crystal & symmetry & theory & remark & bulk over shear modulus & longitudinal sound speed [km/s] & transverse sound speed [km/s] & mean sound speed [km/s] & Debye temperature [K] & minimum lattice thermal conductivity [W/(m K)] & observed \\
\hline
hexagonal GaAuPd & P-62m, #189 & DFT-r2SCAN & metallic, and in good metals electrons carry most of the heat & 3.81 & 3.90 & 1.72 & 1.94 & 231 & 0.65 & - \\
tetragonal ZrLa$_2$N$_2$Te$_2$ & I4/mmm, #139 & DFT-r2SCAN & - & 1.32 & 4.40 & 2.70 & 2.98 & 312 & 0.67 & - \\
monoclinic AgBaSbSe$_3$ & P2$_1$/m, #11 & r2SCAN+rVV10 & - & 2.14 & 3.18 & 1.71 & 1.91 & 188 & 0.40 & - \\
trigonal Nb$_2$Ba$_4$O$_9$ & P-3m1, #164 & DFT-r2SCAN & - & 1.83 & 5.06 & 2.85 & 3.17 & 367 & 0.91 & - \\
tetragonal Al$_2$Ni$_5$Ge & I4/mmm, #139 & DFT-r2SCAN & metallic, and in good metals electrons carry most of the heat & 2.65 & 6.12 & 3.06 & 3.44 & 454 & 1.3 & - \\
orthorhombic Mn$_2$B & Fddd, #70 & DFT-r2SCAN & metallic, and in good metals electrons carry most of the heat & 1.22 & 7.97 & 4.99 & 5.49 & 782 & 2.3 & Mn2B (phase not stated): Debye temperature 320 K (calorimetric, low-temperature specific heat) \\
monoclinic AmNa$_5$O$_6$ & C2/m, #12 & DFT-r2SCAN & - & 1.50 & 4.79 & 2.85 & 3.15 & 403 & 1.1 & - \\
ZnInAsSe & R3m & r2SCAN+rVV10 & - & 2.23 & 4.25 & 2.25 & 2.51 & 254 & 0.56 & - \\
Mo2Si4O7(PO4)4 & P-1 & r2SCAN+U & - & 1.06 & 4.97 & 3.21 & 3.52 & 437 & 1.1 & - \\
C15H10BF2NO & P-1 & r2SCAN+rVV10 & - & 2.51 & 3.69 & 1.88 & 2.11 & 301 & 0.95 & - \\
Hg3AsSe4Br & P63mc & r2SCAN+rVV10 & - & 2.09 & 2.65 & 1.43 & 1.60 & 158 & 0.34 & - \\
orthorhombic YBO$_3$ & Cmcm, #63 & DFT-r2SCAN & - & 1.72 & 8.32 & 4.76 & 5.29 & 710 & 2.0 & - \\